Computed values

Formula & System & Functional & Remark & Core-level Cl 2p3/2 binding energy (from the Fermi level, calibrated to one measured line) [eV] \\
\hline
bare W(110) surface & Cl atom (in Cl2Ti; bonded to Ti, and to W of the surface; one of 2 alike) of the adsorbed product of the step TiCl3* → TiCl2* + Cl* (earlier: TiCl4 dissociates at its bond to Cl), adsorbed at an areal density of 0.88/nm² & r2SCAN ΔSCF on r2SCAN+rVV10 geometries & its lab check passed, but had no case like this; the product may have lower forms & 198.90 \\